Simulation summary

At the PET-OMat-S (machine-learned potential) level, MoFeGa2Ge2 (space group P-4m2) shows a volume of 16 Å3/atom.

According to GGA-PBE, GaBi₅ (space group P-62m) has a volume of 31 Å3/atom.